Calculated properties

According to r²SCAN, Na2Li3InO4 [C2, monoclinic] has a mean bond length at the Li site for 4-fold coordination of 2.032 Å and a mean bond length at the Na site for 4-fold coordination of 2.230 Å.